Simulation summary

Formula & Case & Theory & Remark & Enthalpy relative to the separated reactants at 298 K [kJ/mol] \\
\hline
reactant complex of the gas-phase oxygen transfer WO3 + CO → WO2 + CO2 & spin-zero state & PBE0-D3(BJ)//ωB97X-D3(BJ) & not checked against measurements & -142.7 \\
the product complex of the gas-phase reaction Ti(N(CH3)2)4 + C6H5OH → Ti(OC6H5)(N(CH3)2)3 + HN(CH3)2 & singlet; second reactant: a molecular model of a phenolic hydroxyl; surface modeled: an oxidised carbon mask, or a resist & ωB97M-V//ωB97X-D3(BJ) & not checked against measurements & -119.3 \\
gas-phase ReCl5 + Si2H6 ligand-exchange product complex before dissociation into ReHCl4 and SiH3SiH2Cl & triplet state & PBE0-D3(BJ)//ωB97X-D3(BJ) & not checked against measurements; strong spin-orbit coupling is left out & -60.3 \\
reactant complex (RC) of the protolysis CuCl(g) + HCOOH(g) → Cu(HCOO)(g) + HCl(g) & spin-zero state & PBE0-D3(BJ)//ωB97X-D3(BJ) & not checked against measurements & -120.5 \\
reactant complex of the gas-phase reaction MoH2Cp2 + HOSiH2OSiH2OH → MoH(OSiH2OSiH2OH)Cp2 + H2 & singlet; second reactant: a molecular model of a pair of neighbouring silanols; surface modeled: silica & PBE0-D3(BJ)//ωB97X-D3(BJ) & not checked against measurements & -61.7 \\
reactant complex (RC) of the protolysis BCl3(g) + H2O2(g) → BCl2OOH(g) + HCl(g) & spin-zero state & PW6B95-D3(BJ)//ωB97X-D3(BJ) & not checked against measurements & -23.3 \\
the reactant complex of the gas-phase protolysis Al(C2H5)3 + N2H4 → Al(NH2NH)(C2H5)2 + C2H6 & singlet & PBE0-D3(BJ)//ωB97X-D3(BJ) & not checked against measurements & -106.5 \\
the reactant complex of the gas-phase oxidative addition Ir(EtCp) + HI → IrH(EtCp)I & triplet & r2SCAN-D4//ωB97X-D3(BJ) & not checked against measurements; strong spin-orbit coupling is left out & -124.4 \\
the product complex of the gas-phase reaction HfCp2Cl2 + HOSiH2OSiH2OH → Hf(OSiH2OSiH2OH)CpCl2 + CpH & singlet; second reactant: a molecular model of a pair of neighbouring silanols; surface modeled: silica & PBE0-D3(BJ)//ωB97X-D3(BJ) & not checked against measurements & -61.2 \\
reactant complex of the gas-phase reaction Hf(CH3O)3Cp + cyclo[OSiH2OSiH2OSiH2] → Hf(OSiH2OSiH2OSiH2(cyclo[CHCHCHCHCH]))(CH3O)3 & singlet; second reactant: a molecular model of a siloxane ring of three Si; surface modeled: silica & ωB97M-V//ωB97X-D3(BJ) & not checked against measurements & -63.7 \\
intermediate complex in the ligand exchange MoI4 + AlCl3 → MoClI3 + AlCl2I in the gas phase & triplet state, old and new bonds both present & r2SCAN-D4//ωB97X-D3(BJ) & not checked against measurements & -54.9 \\
an intermediate of the gas-phase silylation RhCl(CO)2 + SiH4 → Rh(SiH3)(CO)2 + HCl & singlet, whose only reacting bonds are the old Rh-Cl and the new Rh-Si, off the path & PBE0-D3(BJ)//ωB97X-D3(BJ) & not checked against measurements & -79.0 \\
reactant complex (RC) of the protolysis Al(CH3)2Cl(g) + CH3OH(g) → Al(CH3O)(CH3)2(g) + HCl(g) & spin-zero state & ωB97M-V//ωB97X-D3(BJ) & not checked against measurements & -95.9 \\
entrance-channel complex of the gas-phase NiCl2 + CH3 → NiCl + CH3Cl abstraction & multiplicity: doublet & PBE0-D3(BJ)//ωB97X-D3(BJ) & not checked against measurements; spin-contaminated & -113.5 \\
product complex for the gas-phase abstraction reaction InF3 + SiH3 → InF2 + SiH3F & multiplicity: doublet & ωB97M-V//ωB97X-D3(BJ) & not checked against measurements & -246.3 \\
intermediate of the gas-phase silylation Rh(CH2CHCHCH2)Cp + SiH4 → Rh(CH2CHCHCH2)(SiH3) + CpH & singlet, whose only reacting bonds are the old Rh-C and the new Rh-Si, off the path & ωB97M-V//ωB97X-D3(BJ) & not checked against measurements & -25.8 \\
reactant complex of the gas-phase ligand exchange NiCp2 + AlH3 → NiHCp + AlH2Cp & triplet state & PBE0-D3(BJ)//ωB97X-D3(BJ) & not checked against measurements & -19.6 \\
post-reactive complex for SnCl2 + SiH4 → Sn(SiH3)Cl + HCl (silylation, gas phase) & spin-zero state & PW6B95-D3(BJ)//ωB97X-D3(BJ) & not checked against measurements & 104.7 \\
product complex of the gas-phase oxygen transfer WO2Cl2 + CO → WOCl2 + CO2 & spin-zero state & PBE0-D3(BJ)//ωB97X-D3(BJ) & not checked against measurements; strong spin-orbit coupling is left out & 36.9 \\
an intermediate of the gas-phase ligand exchange Mo(CH2CHCH2)Cp(CO)2 + AlCl3 → Mo(CH2CHCH2)Cl(CO)2 + AlCpCl2 & singlet, with both the old and the new bonds & PW6B95-D3(BJ)//ωB97X-D3(BJ) & not checked against measurements & -7.9 \\
intermediate complex in the ligand exchange TaCl5 + Al(C2H5)3 → Ta(C2H5)Cl4 + Al(C2H5)2Cl in the gas phase & singlet state, after bond formation but before bond cleavage & PBE0-D3(BJ)//ωB97X-D3(BJ) & not checked against measurements & -85.1 \\
entrance-channel complex of the gas-phase IrCl3 + CH3 → IrCl2 + CH3Cl abstraction & quartet state & ωB97M-V//ωB97X-D3(BJ) & not checked against measurements; strong spin-orbit coupling is left out & -172.9 \\
reactant complex of the gas-phase reaction Hf(CH3)2Cp2 + HOSiH2OSiH2OH → Hf(OSiH2OSiH2OH)(CH3)2Cp + CpH & singlet; second reactant: a molecular model of a pair of neighbouring silanols; surface modeled: silica & ωB97M-V//ωB97X-D3(BJ) & not checked against measurements & -30.6 \\
the reactant complex of the gas-phase oxygen transfer MoI4 + N2O → MoOI4 + N2 & triplet & r2SCAN-D4//ωB97X-D3(BJ) & not checked against measurements & -4.9 \\
gas-phase IrF6 + Zn(C2H5)2 ligand-exchange product complex before dissociation into Ir(C2H5)F5 and Zn(C2H5)F & quartet state & PW6B95-D3(BJ)//ωB97X-D3(BJ) & not checked against measurements; strong spin-orbit coupling is left out & -362.1 \\
the reactant complex of the gas-phase ligand exchange AlH(CH3)2 + SiH2I2 → Al(CH3)2I + SiH3I & singlet & ωB97M-V//ωB97X-D3(BJ) & not checked against measurements & -30.3 \\
gas-phase NbCl5 + Al(CH3)3 ligand-exchange product complex before dissociation into Nb(CH3)Cl4 and Al(CH3)2Cl & spin-zero state & ωB97M-V//ωB97X-D3(BJ) & not checked against measurements & -130.0 \\
pre-reaction adduct of HfCl4 with the NHSiH2NHSiH2 ring en route to Hf(NHSiH2NHSiH2Cl)Cl3 in the gas phase & singlet; second reactant: a molecular model of a silazane ring of two Si; surface modeled: silicon nitride & PBE0-D3(BJ)//ωB97X-D3(BJ) & not checked against measurements; a structure keeps a stray imaginary mode & -86.7 \\
reactant complex of the gas-phase ligand exchange MoCp(CO)2(NO) + AlCl3 → MoCl(CO)2(NO) + AlCpCl2 & spin-zero state & r2SCAN-D4//ωB97X-D3(BJ) & not checked against measurements & -76.6 \\
an intermediate of the gas-phase ligand exchange Ir(acac)(cod) + BH3 → IrH(cod) + BH2OC(CH3)(CHC(CH3)(O)) & singlet, with both the old and the new bonds; acac: acetylacetonate, cod: 1,5-cyclooctadiene & PW6B95-D3(BJ)//ωB97X-D3(BJ) & not checked against measurements & -94.6 \\
product complex of the gas-phase reaction HfI4 + Si(OCH3)(OSiH3)3 → Hf(OSi(OSiH3)3)I3 + CH3I & singlet; second reactant: a molecular model of a methoxy group; surface modeled: silica & r2SCAN-D4//ωB97X-D3(BJ) & not checked against measurements & -94.1 \\
precursor complex for the gas-phase WCl5 + SiCl2 → W(SiCl3)Cl4 insertion & multiplicity: doublet & PW6B95-D3(BJ)//ωB97X-D3(BJ) & not checked against measurements; strong spin-orbit coupling is left out & -63.6 \\